Calculated properties

| Formula | Symmetry | Case | Functional | Remark | Result |
|---|---|---|---|---|---|
| Nb3Te4 | P63/m | - | PBEsol | - | electronic density of states near the Fermi level (within about 0.4 eV) 0.440 states/eV per atom |
| PbSnCl₆ | Pmma, No. 51 | - | LDA | doubtful | electronic density of states near the Fermi level (within about 0.4 eV) 0.600 states/eV per atom |
| Pd₂GeSi | Cm, No. 8 | on the lattice of Ni2GeSi | LDA | - | electronic density of states near the Fermi level (within about 0.4 eV) 0.203 states/eV per atom |
| La₅Sn₃ | P6₃/mcm, No. 193 | - | r²SCAN | - | electronic density of states near the Fermi level (within about 0.4 eV) 0.892 states/eV per atom |
| MnRuCo₂Pt₂Ni₂ | P4/mmm, No. 123 | -3.6% biaxial strain in the (001) plane, other dimensions held | PBE | - | electronic density of states near the Fermi level (within about 0.4 eV) 1.107 states/eV per atom; spin polarisation of the electronic states near the Fermi level -1.02 %; maximum local spin moment 3.134 μ_B; strain energy Es 53.94 meV/atom; half-trace of the in-plane stress tensor (compression negative) -20.56 GPa |
| W₂Mo₂BP | P2₁, No. 4 | - | PBEsol | - | electronic density of states near the Fermi level (within about 0.4 eV) 0.539 states/eV per atom |
| TaNbN2 | Amm2 | +0.5% uniaxial strain along [100] | r²SCAN | - | electronic density of states near the Fermi level (within about 0.4 eV) 0.157 states/eV per atom; strain energy Es 0.467 meV/atom; σ_uniaxial (tensile > 0) 3.087 GPa |
| HfZrN₂ | P3m1, No. 156 | - | optB86b-vdW | - | electronic density of states near the Fermi level (within about 0.4 eV) 0.328 states/eV per atom |
| Mo₂C (molybdenum hemicarbide) | Pbcn, No. 60 | +1% biaxial strain in the (001) plane | PBEsol | - | electronic density of states near the Fermi level (within about 0.4 eV) 0.565 states/eV per atom |
| Al₂NP | Amm2, No. 38 | - | PBE+D3(BJ) | - | electronic density of states near the Fermi level (within about 0.4 eV) 0.048 states/eV per atom |
| NbInBi | Cc, No. 9 | - | LDA | - | electronic density of states near the Fermi level (within about 0.4 eV) 0.617 states/eV per atom |
| TaMn2 | P63/mmc | - | RPBE | - | electronic density of states near the Fermi level (within about 0.4 eV) 1.496 states/eV per atom |